Simulation summary

TlCoCl3 (P63/mmc), -2.4% biaxial strain in the (10-10) plane, other dimensions held; PBEsol+DMFT; largest paramagnetic-state d-shell local moment at long times: 2.827 μ_B; maximum equal-time d-shell moment: 2.860 μ_B
barium ruthenium rhodium germanide (Ba<sub>2</sub>RuRhGe<sub>2</sub>) (P-4m2), -1% uniaxial strain along [100]; PBEsol+DMFT; largest paramagnetic-state d-shell local moment at long times: 0.058 μ_B; maximum equal-time d-shell moment: 1.430 μ_B; mass enhancement factor: 1.043
RhPt2Pd (P4/mmm); PBEsol+DMFT; largest paramagnetic-state d-shell local moment at long times: 0.273 μ_B; maximum equal-time d-shell moment: 1.300 μ_B; mass enhancement factor: 1.147
MgRh<sub>2</sub>Al intermetallic (P4/mmm); PBEsol+DMFT; largest paramagnetic-state d-shell local moment at long times: 0.033 μ_B; maximum equal-time d-shell moment: 1.064 μ_B; mass enhancement factor: 1.092
Nb<sub>4</sub>Mo<sub>3</sub>Ni intermetallic (Pmmm); PBEsol+DMFT; largest paramagnetic-state d-shell local moment at long times: 0.185 μ_B; maximum equal-time d-shell moment: 1.736 μ_B; mass enhancement factor: 1.213
Ti3CrN4 (Pm-3m); PBEsol+DMFT; largest paramagnetic-state d-shell local moment at long times: 2.297 μ_B; maximum equal-time d-shell moment: 2.753 μ_B
zirconium cobalt boride (ZrCo<sub>3</sub>B) (Pm-3m); PBEsol+DMFT; largest paramagnetic-state d-shell local moment at long times: 0.104 μ_B; maximum equal-time d-shell moment: 1.401 μ_B; mass enhancement factor: 1.407
rutile O<sub>2</sub>Ru; PBEsol+DMFT; largest paramagnetic-state d-shell local moment at long times: 0.670 μ_B; maximum equal-time d-shell moment: 1.669 μ_B; mass enhancement factor: 1.701
HfMo2N2 (Immm), on the lattice of HfTi2N2; PBEsol+DMFT; largest paramagnetic-state d-shell local moment at long times: 0.076 μ_B; maximum equal-time d-shell moment: 1.738 μ_B; mass enhancement factor: 1.110
Ti2ZnN (P63/mmc), +1.2% uniaxial strain along [1-100]; PBEsol+DMFT; largest paramagnetic-state d-shell local moment at long times: 0.110 μ_B; maximum equal-time d-shell moment: 1.574 μ_B; mass enhancement factor: 1.171
calcium copper oxide (Ca<sub>2</sub>CuO<sub>3</sub>) (Immm), +1.5% uniaxial strain along [001]; PBEsol+DMFT; largest paramagnetic-state d-shell local moment at long times: 0.758 μ_B; maximum equal-time d-shell moment: 0.908 μ_B
ZrTi2AgN (P4/mmm, No. 123), -1% uniaxial strain along [110]; PBEsol+DMFT; largest paramagnetic-state d-shell local moment at long times: 0.294 μ_B; maximum equal-time d-shell moment: 1.613 μ_B; mass enhancement factor: 1.317